Calculated properties

- GeBiTe3 (space group P-31m), 2D sheet, number of layers: 1: GW (G0W0 from r²SCAN) calculated Eg (direct) 2.509 eV
- AlBAs2 (space group R3m), (11-20) slab, 3.7 Å thick film: r²SCAN calculated Eg (direct) 1.451 eV
- CsZnInP2 (space group C2/m): HSE06 calculated Eg (direct) 1.650 eV
- NaP (space group P212121), (001) slab, 10.0 Å thick film: r²SCAN+rVV10 calculated Eg (direct) 1.405 eV
- In5N2AsSb2 (space group Cm), (010) slab, 4.0 Å thick film: HSE06 calculated Eg (direct) 2.136 eV
- BaSrCdPBi (space group Cmc21), (100) slab, 9.2 Å thick film: vdW-DF-cx calculated Eg (direct) 0.453 eV
- LuAgTe2 (space group P-3m1), (10-10) slab, 11.1 Å thick film: HSE12s calculated Eg (direct) 1.475 eV
- HfPt3S8 (space group C2/m), 2D sheet, 2 monolayers: rVV10 calculated Eg (direct) 0.918 eV
- ordered HfS1.75Se0.25 (space group Cm), 2D sheet, 2 monolayers: r²SCAN+D3(BJ) calculated Eg (direct) 1.389 eV
- ordered AgTe0.5S0.5 (space group Cmc21), (100) slab, 11.1 Å thick film: HSE12s calculated Eg (direct) 1.099 eV
- RbLaS2 (space group R-3m), (11-20) slab, 8.5 Å thick film: WC calculated Eg (direct) 2.450 eV
- Ca2MgO3 (space group Immm), (001) slab, 9.8 Å thick film: r²SCAN+D3(BJ) calculated Eg (direct) 2.438 eV